Simulation summary

1. BaCaAuGa (R3m, No. 160): DFT (PBEsol) volume 32.7 Å³/atom